| compound | symmetry | method | result |
|---|---|---|---|
| P5 Sc6 | C2/m | r2SCAN | mean atoms-in-molecules (AIM) basin volume for Sc 13.1 Å^3; mean atoms-in-molecules (AIM) basin volume for P 28.2 Å^3 |
| Cu1 Pd5 Ti2 | I4/mmm | r2SCAN | mean atoms-in-molecules (AIM) basin volume for Ti 9.7 Å^3; mean atoms-in-molecules (AIM) basin volume for Pd 16.8 Å^3; mean atoms-in-molecules (AIM) basin volume for Cu 12.8 Å^3 |
| Ge1 S6 Si1 Tl4 | P1 | r²SCAN+rVV10 | mean atoms-in-molecules (AIM) basin volume for Tl 30.0 Å^3; mean atoms-in-molecules (AIM) basin volume for Ge 12.6 Å^3; mean atoms-in-molecules (AIM) basin volume for Si 5.7 Å^3; mean atoms-in-molecules (AIM) basin volume for S 29.1 Å^3 |
| Ga1 Ge4 Ni3 Sr2 | P-4m2 | r2SCAN | mean atoms-in-molecules (AIM) basin volume for Sr 17.2 Å^3; mean atoms-in-molecules (AIM) basin volume for Ni 15.7 Å^3; mean atoms-in-molecules (AIM) basin volume for Ga 16.9 Å^3; mean atoms-in-molecules (AIM) basin volume for Ge 20.0 Å^3 |
| Ac1 Cr2 K1 O8 | P-3m1 | r2SCAN | mean atoms-in-molecules (AIM) basin volume for K 20.7 Å^3; mean atoms-in-molecules (AIM) basin volume for Cr 7.3 Å^3; mean atoms-in-molecules (AIM) basin volume for Ac 23.8 Å^3; mean atoms-in-molecules (AIM) basin volume for O 19.4 Å^3 |
| ScPd5Se | P4/mmm | r2SCAN | mean atoms-in-molecules (AIM) basin volume for Sc 9.8 Å^3; mean atoms-in-molecules (AIM) basin volume for Pd 17.6 Å^3; mean atoms-in-molecules (AIM) basin volume for Se 17.0 Å^3 |
| In20 Ni11 Tb4 | C2/m | r2SCAN | mean atoms-in-molecules (AIM) basin volume for Tb 17.9 Å^3; mean atoms-in-molecules (AIM) basin volume for Ni 15.7 Å^3; mean atoms-in-molecules (AIM) basin volume for In 20.7 Å^3 |
| Ge1 P3 Rh6 Sc1 | P-6 | r2SCAN | mean atoms-in-molecules (AIM) basin volume for Sc 10.6 Å^3; mean atoms-in-molecules (AIM) basin volume for Rh 15.7 Å^3; mean atoms-in-molecules (AIM) basin volume for Ge 11.9 Å^3; mean atoms-in-molecules (AIM) basin volume for P 13.9 Å^3 |
| Ti3TaTe8 | R-3m | r²SCAN+rVV10 | mean atoms-in-molecules (AIM) basin volume for Ti 10.9 Å^3; mean atoms-in-molecules (AIM) basin volume for Ta 15.8 Å^3; mean atoms-in-molecules (AIM) basin volume for Te 36.1 Å^3 |
| Cu1 Hf3 Si3 | C2/m | r2SCAN | mean atoms-in-molecules (AIM) basin volume for Hf 14.5 Å^3; mean atoms-in-molecules (AIM) basin volume for Cu 13.9 Å^3; mean atoms-in-molecules (AIM) basin volume for Si 18.4 Å^3 |
| Au4 In9 Sr11 | Cmmm | r2SCAN | mean atoms-in-molecules (AIM) basin volume for Sr 21.1 Å^3; mean atoms-in-molecules (AIM) basin volume for Au 33.3 Å^3; mean atoms-in-molecules (AIM) basin volume for In 41.0 Å^3 |
| Sm1 Tl1 | P4/mmm | r2SCAN | mean atoms-in-molecules (AIM) basin volume for Sm 22.1 Å^3; mean atoms-in-molecules (AIM) basin volume for Tl 34.1 Å^3 |